Crystal, System, Functional, Remark, Result
bare NiAl(110), "N atom (in C6H18N3Si; bonded to 2 C and Si, and to Al of the surface; one of 2 alike) of reacted SiH(NMe2)3 (split into C6H18N3Si (on Al and Ni) and H (on Ni)), coverage 1.08 per nm²", r2SCAN ΔSCF on r2SCAN+rVV10 geometries, not checked against measurements; other products may be lower; the hole is probably overscreened in this small cell, "core-level N 1s binding-energy shift (relative to N bonded to 2 C and Si in gaseous SiH(NMe2)3, after adding the adsorbate-free surface's work function) 0.39 eV; final-state (screening) part of the N 1s shift (relative to N bonded to 2 C and Si in gaseous SiH(NMe2)3, after adding the adsorbate-free surface's work function) -2.37 eV"
rupture of the silicon–silicon bond in a Si(SiH3)F2-SiH3 cluster representing silicon by HF together with acetic acid in aqueous medium, "3 additional explicit water molecules, 1 M preassociated etchant, associative pathway", PBE0-D3(BJ)/SMD//B3LYP-D4, "this method missed its lab check; rough, as its top isn't a saddle; B3LYP-D4 and ωB97M-V disagree, so the saddle may be misplaced", "Gibbs energy barrier at 25 °C (largest rise from the reactants or any minimum reached first) 79.5 kJ/mol; log10 of the Eyring rate per bond in s⁻¹ (25 °C, 1 mol/L of preassociated etchant) -1.1"
elementary step *HCl + *O → *OH + *Cl on the Si-terminated (011) surface of PtSi (lattice parameters b < a < c), -, RPBE//rev-vdW-DF2, "the surface itself rearranges; no saddle, as the path falls straight to the products; the top lies below the separated reactants or products", energy of the proposed path's top above the separately adsorbed reactants -0.29 eV
"a-InGaZnO4 (low density, 5.53 g/cc)", "O atom (bonded to 1 In and 3 Zn; 2.42 Å from the defect) at interstitial H (charge -1; as H on metal; nearest metals In at 1.9 Å, In at 2.0 Å, Zn at 2.2 Å, Ga at 3.2 Å and Zn at 3.3 Å)", HSE06 on r2SCAN geometries, such values missed their lab check; a learned potential made the glass; usually not the lowest form at this charge, quadrupole coupling C_Q of ¹⁷O 3.37 MHz